Simulation summary

At the HSE06 on r²SCAN geometries level, a Ga atom (bonded to 5 O; 2.90 Å from the defect) at an O vacancy holding one H (charge -1; as H on metal; the missing O was bonded to 2 Ga and 1 Zn; nearest metals Zn at 1.6 Å, Ga at 1.7 Å, Ga at 1.9 Å, Ga at 3.2 Å and Ga at 3.2 Å) in a-InGaZnO (In:Ga:Zn = 1:4:1) (remark: such values missed their lab check; a learned potential made the glass; metals trap two of the electrons, and in HSE06 such forms are almost never as stable as charge +1) shows a ⁷¹Ga quadrupolar coupling constant C_Q of 13.9 MHz.